{"formula": "Nb2Co3Zn2", "sg": "R-3m", "xc": "DFT (PBEsol)", "theoretical band gap [eV]": 0.00}
{"formula": "ScGaAlInN4", "sg": "Pm", "xc": "hybrid DFT (HSE06)", "theoretical band gap [eV]": 2.95}